{"compound": "rhombohedral Mg1 Se1 Te1 Zn1", "space_group": "No. 160", "system": "As_Se, site fraction 1/7", "method": "PET-OMat-S (machine-learned potential)", "substitution energy E_sub [eV]": 1.99}
{"compound": "cubic Ba1 O1 Sr2", "space_group": "No. 227", "system": "K_Sr, site fraction 1/16", "method": "DFT-PBEsol", "remark": "doubtful", "substitution energy E_sub [eV]": 1.19}
{"compound": "cubic Ru1 Zn6", "space_group": "No. 225", "system": "Cu_Zn, site fraction 1/24", "method": "DFT (r2SCAN)", "substitution energy E_sub [eV]": -0.02}
{"compound": "tetragonal Au1 Pt2 Sc3", "space_group": "No. 123", "system": "Pd_Pt, site fraction 1/8", "method": "DFT (LDA)", "remark": "doubtful: it includes the strain energy of another functional's geometry", "substitution energy E_sub [eV]": 0.55}
{"compound": "tetragonal Co2 P2 Y1", "space_group": "No. 129", "system": "Ru_Co (4-fold site), site fraction 1/16", "method": "MACE-MPA-0 (machine-learned potential)", "substitution energy E_sub [eV]": -0.11}
{"compound": "triclinic Sc5 Se5 Te1", "space_group": "No. 2", "system": "Cl_Se (site 3 of 3), site fraction 1/15", "method": "hybrid DFT (HSE06)", "substitution energy E_sub [eV]": 0.74}
{"compound": "NiAs-type titanium monosulfide", "system": "Cr_Ti, site fraction 1/18", "method": "DFT-PBEsol", "substitution energy E_sub [eV]": 2.29}
{"compound": "tetragonal bismuth oxytelluride (Bi2O2Te)", "space_group": "No. 139", "system": "Cl_Te, site fraction 1/5", "method": "DFT-PBEsol", "substitution energy E_sub [eV]": -1.03}